Computed values

- AuRuSn4 [P4/mmm]: PBEsol bulk modulus 95 GPa
- ordered Hf0.5Ti0.5Te2 [P2/m]: HSE06+D3(BJ) bulk modulus 40 GPa